{"compound": "RbYS4", "space_group": "P4/nbm", "method": "r²SCAN", "minimum S–S interatomic distance [Å]": 2.11, "minimum Y–S interatomic distance [Å]": 2.86, "minimum Rb–S interatomic distance [Å]": 3.44}
{"compound": "zincblende BeS", "space_group": "F-43m, No. 216", "method": "r²SCAN", "occupation n_3p per S atom": 4.5, "centre of gravity of the occupied S 3p states with respect to the top of the valence band [eV]": -2.73}
{"compound": "Pd₆La₂SiB", "space_group": "R-3m, No. 166", "method": "r²SCAN", "plasma frequency ωp [eV]": 2.81, "rms band velocity at the Fermi level [×10⁵ m/s]": 2.66, "product of electrical resistivity ρ and carrier mean free path λ [×10⁻¹⁶ Ω m²]": 18.8, "minimum unscreened plasma frequency [eV]": 2.37, "plasma frequency along the direction where it is highest [eV]": 3.53, "figure of merit ρλ along the optimal transport axis [×10⁻¹⁶ Ω m²]": 12.4}
{"compound": "GaGe2Si", "space_group": "I-42d", "method": "r²SCAN", "EFG Vzz (Ga) [×10²¹ V/m²]": 1.96, "EFG asymmetry parameter η at the Ga site": 0.00, "unsigned quadrupole coupling constant (QCC) of Ga [MHz]": 8.11, "maximum gallium nuclear quadrupole resonance (NQR) frequency [MHz]": 4.06, "EFG Vzz (Ge) [×10²¹ V/m²]": -0.95, "EFG asymmetry parameter η at the Ge site": 0.08}
{"compound": "GaLiCs₂As₂", "space_group": "Ibam, No. 72", "method": "r²SCAN+SOC", "energy separation of the spin-split valence bands [meV]": 0.00, "linear-in-k valence-band spin-splitting parameter [eV Å]": 0.00, "conduction-band spin splitting [meV]": 0.00, "spin-splitting coefficient α for conduction electrons [eV Å]": 0.00}
{"compound": "ZnGe₂Cl₆", "space_group": "C2/c, No. 15", "method": "r²SCAN+rVV10", "EFG Vzz (Zn) [×10²¹ V/m²]": -1.21, "EFG asymmetry parameter η at the Zn site": 0.93, "unsigned quadrupole coupling constant (QCC) of Zn [MHz]": 3.57, "maximum zinc nuclear quadrupole resonance (NQR) frequency [MHz]": 0.955, "EFG Vzz (Ge) [×10²¹ V/m²]": -10.2, "EFG asymmetry parameter η at the Ge site": 0.25}
{"compound": "AuPdRbCl₆", "space_group": "Cm, No. 8", "method": "r²SCAN+rVV10", "average Rb Bader charge [e]": 0.86, "average Pd Bader charge [e]": 0.66, "average Au Bader charge [e]": 0.80, "average Cl Bader charge [e]": -0.39}
{"compound": "PtSc₂Ge", "space_group": "P2₁/m, No. 11", "method": "r²SCAN", "EFG Vzz (Ge) [×10²¹ V/m²]": 5.23, "EFG asymmetry parameter η at the Ge site": 0.63, "unsigned quadrupole coupling constant (QCC) of Ge [MHz]": 24.8, "maximum germanium nuclear quadrupole resonance (NQR) frequency [MHz]": 4.00}
{"compound": "Tb6Al3Si", "space_group": "I4/mcm", "method": "r²SCAN", "occupation n_5d per Tb atom": 2.1, "mean energy of the filled terbium 5d states measured from the Fermi level [eV]": -1.58, "occupation n_3p per Al atom": 2.4, "mean energy of the filled aluminum 3p states measured from the Fermi level [eV]": -1.46, "occupation n_3p per Si atom": 3.1, "mean energy of the filled silicon 3p states measured from the Fermi level [eV]": -2.04}
{"compound": "UBi₂NaSe₆", "space_group": "R3, No. 146", "method": "r²SCAN+rVV10", "average Na Bader charge [e]": 0.85, "average Bi Bader charge [e]": 1.21, "average U Bader charge [e]": 2.00, "average Se Bader charge [e]": -0.88}
{"compound": "ordered AgTe₀.₅S₀.₅", "space_group": "P2₁, No. 4", "method": "r²SCAN", "volume [Å³/atom]": 25}
{"compound": "CdCu₂SiSe₂S₂", "space_group": "Fmm2, No. 42", "method": "HSE06", "computed minimum vertical gap between the valence and conduction bands [eV]": 1.90, "computed fundamental gap including spin–orbit effects [eV]": 1.89}
{"compound": "Li4CdGe2S7", "space_group": "Cc", "method": "r²SCAN", "hull distance [meV atom⁻¹]": 0.0, "cohesive energy Ec [eV atom⁻¹]": 3.58, "ρ_calc [g/cm³]": 2.89, "expt.": "density 2.926 g/cm³ (monoclinic, X-ray density)"}
{"compound": "CsRb2HgH5", "space_group": "I4/mcm", "method": "r²SCAN", "volume [Å³/atom]": 22}
{"compound": "BiGaInCa", "space_group": "Pmmm, No. 47", "method": "r²SCAN+rVV10", "ε2 at 0.5 eV excluding the intraband (Drude) term": 107, "ε2 at 0.75 eV excluding the intraband (Drude) term": 74, "ε2 at 1 eV excluding the intraband (Drude) term": 50, "ε2 at 1.25 eV excluding the intraband (Drude) term": 28, "ε2 at 1.5 eV excluding the intraband (Drude) term": 24, "ε2 at 2 eV excluding the intraband (Drude) term": 19}
{"compound": "In₅Ag₂Sc₄", "space_group": "P2/m, No. 10", "method": "r²SCAN", "average Sc Bader charge [e]": 1.44, "average Ag Bader charge [e]": -1.06, "average In Bader charge [e]": -0.73}